Calculated properties

Formula & Space group & Theory & Bulk modulus B0 [GPa] \\
\hline
CdSn2SSe2 & P3m1 & r2SCAN+rVV10 & 60 \\
monoclinic YTaS4 & C2/c & SevenNet-l3i5 (machine-learned potential) & 70 \\
monoclinic Zr2Si3O10 & C2 & MACE-MPA-0 (machine-learned potential) & 47 \\
Fe2CoNi & P2/m & EAM (force field) & 148 \\
L12 ScPt3 & Pm-3m & SevenNet-0 (machine-learned potential) & 175 \\
tetragonal ordered BeSe0.25Te0.75 & P-4m2 & PBEsol & 64 \\
orthorhombic NbMoAl6 & Cmmm & MACE-MPA-0 (machine-learned potential) & 152 \\
L12 AuAg3 & Pm-3m & EAM (force field) & 113 \\